Simulation summary

Task: estimate the r2SCAN+SOC result for Ta2W3C5 [Cm].
Answer: density of states within about 0.4 eV of the Fermi level 0.477 states/eV per atom

Q: What does DFT-HSE06 give for ReTe12Zr14 [I4/m]?
A: The density of states within about 0.4 eV of the Fermi level is 0.467 states/eV per atom.

Q: What does MS1 give for Pd substituting for Au in Au3Cu2Zn3 [P-62m] (1 in 9)?
A: The density of states within about 0.4 eV of the Fermi level is 0.305 states/eV per atom.

Q: What does DFT-PBEsol give for Ca3As2P [P-62m]?
A: The density of states within about 0.4 eV of the Fermi level is 0.114 states/eV per atom.

Task: estimate the DFT (LDA) result for neutral V_{Ag} in AgCu5Pd2 [I4/mmm] (32 atoms per supercell).
Answer: density of states within about 0.4 eV of the Fermi level 0.378 states/eV per atom

Task: estimate the DFT-r2SCAN result for neutral V_{Ru} (site 2 of 4) in Al3PtRu4Ti2 [R3m] (30 atoms per supercell).
Answer: density of states within about 0.4 eV of the Fermi level 0.369 states/eV per atom

Task: estimate the DFT-PBEsol result for Fe_{Cu} in Al7Ca3Cu2 [C2/m] (1/6 substitution).
Answer: density of states within about 0.4 eV of the Fermi level 0.464 states/eV per atom, spin polarisation near the Fermi level -10.89 %, net spin moment of the cell 1.769 μB and largest spin moment on one atom 1.753 μB

Q: What does DFT-r2SCAN give for Mg substituting for Sn in A15 V3Sn [Pm-3n] (1 in 8)?
A: The density of states within about 0.4 eV of the Fermi level is 1.321 states/eV per atom.

Task: estimate the BEEF-vdW result for CaLaFe2O6 [Pmn21].
Answer: density of states within about 0.4 eV of the Fermi level 0.496 states/eV per atom, spin polarisation near the Fermi level -57.00 % and largest spin moment on one atom 2.888 μB

Task: estimate the rVV10 result for LaCu2Bi2S2O4 [I4/mmm].
Answer: density of states within about 0.4 eV of the Fermi level 0.397 states/eV per atom

Task: estimate the DFT-HSE06 result for SrNbO3 [R-3c] (remark: doubtful).
Answer: density of states within about 0.4 eV of the Fermi level 0.258 states/eV per atom

Task: estimate the BLYP result for BaLi2Mg2Si2 [R-3m].
Answer: density of states within about 0.4 eV of the Fermi level 0.148 states/eV per atom

Task: estimate the DFT-PBEsol result for Li_{Ga} in Fe6GaSi [P4/mmm] (1/4 substitution).
Answer: density of states within about 0.4 eV of the Fermi level 0.989 states/eV per atom, spin polarisation near the Fermi level -4.80 %, net spin moment of the cell 43.69 μB and largest spin moment on one atom 2.473 μB

Q: What does HSE03 give for BaSnZn [P63/mmc]?
A: The density of states within about 0.4 eV of the Fermi level is 0.230 states/eV per atom.

Q: What does DFT-r2SCAN give for Pb_{In} (12-fold site) in In2PdSc [C2/m] (1/16 substitution)?
A: The density of states within about 0.4 eV of the Fermi level is 0.534 states/eV per atom.

Task: estimate the DFT-r2SCAN result for neutral V_{Sb} in Au4SbSr [F-43m] (24 atoms per supercell).
Answer: density of states within about 0.4 eV of the Fermi level 0.343 states/eV per atom

Task: estimate the DFT (LDA) result for C40 niobium disilicide [P6422].
Answer: density of states within about 0.4 eV of the Fermi level 0.324 states/eV per atom

Task: estimate the DFT (LDA) result for neutral V_{Ag} (site 4 of 4) in Ag7Cu2 [C2/m] (27 atoms per supercell).
Answer: density of states within about 0.4 eV of the Fermi level 0.270 states/eV per atom

Task: estimate the DFT-HSE06 result for AgLa2P4Pd3 [P-4m2].
Answer: density of states within about 0.4 eV of the Fermi level 0.262 states/eV per atom, shear modulus (Hill average) 47.06 GPa, Young's modulus (Hill average) 125.1 GPa, elastic constant C11 180.8 GPa, elastic constant C12 91.52 GPa and elastic constant C13 91.34 GPa

Q: What does DFT-PBEsol give for a neutral O vacancy (site 1 of 3) in Sr2LaMn2O7 [I4/mmm] (48-atom cell)?
A: The density of states within about 0.4 eV of the Fermi level is 0.177 states/eV per atom, the spin polarisation near the Fermi level is 33.31 %, the net spin moment of the cell is 29.38 μB and the largest spin moment on one atom is 3.121 μB.

Q: What does DFT-PBEsol give for a neutral Si-on-Zn antisite in CaAgZnSi2 [I-4m2] (25-atom cell)?
A: The density of states within about 0.4 eV of the Fermi level is 0.223 states/eV per atom.

Q: What does DFT-r2SCAN give for Cu2Ga7Y3 [R-3m]?
A: The density of states within about 0.4 eV of the Fermi level is 0.316 states/eV per atom.

Task: estimate the BEEF-vdW result for Cd substituting for Zn in Sc4RhNi2Zn [R-3m] (1 in 4).
Answer: density of states within about 0.4 eV of the Fermi level 0.736 states/eV per atom

Q: What does r2SCAN+D3(BJ)-ATM give for a neutral Mg vacancy in MgSc2In [Fm-3m] (32-atom cell)?
A: The density of states within about 0.4 eV of the Fermi level is 0.782 states/eV per atom.